According to vdW-DF, the SrPd2Al(100) surface (Pmmn) (8.6-Å-thick slab) (remark: doubtful: it includes the strain energy of another functional's geometry) has a surface energy σ of 1.0 J/m2.
At the r²SCAN level, tantalum dioxide fluoride (Imma) shows an atomic volume of 15 A^3/atom.
According to LDA, a neutral H interstitial in CuIrGeS4 (Imma) (28-atom cell) has a calculated maximum bandgap in the neighbourhood of the Fermi energy of 0.380 eV and a calculated E_LUMO − E_HOMO of 0.000 eV.
According to r²SCAN, Sn-site Pb (site 5 of 5) in Sn5Ge8C (Cm) (1 of 15 replaced) has a cell parameter a of 7.192 Å, a cell parameter along the b axis of 4.153 Å, a length of lattice vector c of 23.92 Å, a mean dopant–neighbour distance over the 4 closest atoms of 2.663 Å and a lattice volume change on a per-atom basis of 0.481 %.
At the rVV10 level, PtNb2Se6 (C2/m) shows an electronic density of states near the Fermi level (within about 0.4 eV) of 0.237 states/eV per atom.
At the GGA-PBEsol level, Cu substituting for Co in TiFeCo4 (F-43m) (1 in 16) (remark: doubtful) shows a substitutional energy of 0.5 eV.
According to GGA-PBEsol, Nb4W3 (Cm) has a K0 of 236 GPa.
According to GGA-PBEsol, Co3Pd2 (P-6m2) has a K0 of 218 GPa.
According to HSE12s, the RbNbCl6(11-20) surface (R-3m) (19.2-Å-thick slab) has an ionisation energy of 8.4 eV.
According to HSE, Fe-site Mn in langasite-type Sr3Fe3Si2SbO14 (1 of 6 replaced) (remark: not the ground state) has a substitutional energy of 0.0 eV.
According to TM, the Ag2GeSTe2(010) surface (Cmc2_1) (3.6-Å-thick slab) has an ionisation energy of 5.2 eV.
According to PET-OMat-S (machine-learned potential), Ba3Sr3Ir3Al2Ga (Cm) has a G_Hill of 8.35 GPa, an E_Hill of 22.23 GPa, a largest normal-mode wavenumber at the simulation cell's Brillouin-zone center of 320.9 cm-1, an enthalpy of mixing ΔH_mix from the R3m end members BaSrIrGa and BaSrIrAl of -1.828 meV/atom, a νH of 0.331 and a polycrystalline longitudinal elastic wave velocity vl of 2.454 km s⁻¹.
According to SevenNet-l3i5 (machine-learned potential), the BaAg2SiSe2Te2(100) surface (C2) (11.0-Å-thick slab) has a surface energy σ of 0.1 J/m2.
At the DD-RSH-CAM level, As substituting for Se (site 3 of 3) in Ge2SSe3 (Cm) (8.33% As) shows a calculated maximum bandgap in the neighbourhood of the Fermi energy of 2.109 eV, a calculated E_LUMO − E_HOMO of 2.109 eV, a cell spin magnetic moment of 1 μB and a maximum spin magnetic moment on a single atom of 0.448 μB.
According to r²SCAN, a neutral missing Hf atom in Hf2NbC3 (P-3m1) (simulation box of 24 atoms) has an average outward displacement of the defect's nearest neighbors of 0.081 Å and a maximum change in position of a host atom of 0.088 Å.
At the PET-OMat-S (machine-learned potential) level, a neutral Sb-on-Ga antisite (site 6 of 7) in ordered Ga0.875Al0.125As0.125Sb0.875 (R3m) (48 atoms per supercell, pure elements as reference) shows an E_form of 1.6 eV.